We ran r2SCAN+rVV10 on W$_{7}$AuSe$_{16}$ (space group Cm) and found that its volume is 21.3 Å³ per atom.

When Al$_{18}$In$_{17}$VP$_{36}$ (space group Pm) is calculated with r2SCANh, the volume is 22.7 Å³ per atom.

We ran r2SCAN+rVV10 on Sn$_{7}$FeMg$_{8}$Cu$_{16}$Te$_{32}$ (space group I$\bar{4}$2m) and found that its volume is 29.2 Å³ per atom.

When Nb$_{12}$RuBi$_{3}$O$_{36}$ (space group P1) is calculated with r²SCAN, the volume is 12.8 Å³ per atom.